Computed values

β-Si3N4(0001) with 6.0 NH2 and 6.0 NH per nm², reaction N-H* + SiH3Me → N-SiH2Me* + H2 (first ligand exchange), 1.50 nm² cell by r2SCAN+rVV10 -> equilibrium length of the product's newly created Si-N bond 1.71 angstrom